First-principles data

ZnBeSi2N4 (Pc) by r2SCAN meta-GGA -> shear modulus of elasticity 150 GPa, Young's modulus E 368 GPa
Pr2SiP (Cmcm) by r2SCAN meta-GGA -> shear modulus of elasticity 47 GPa, Young's modulus E 118 GPa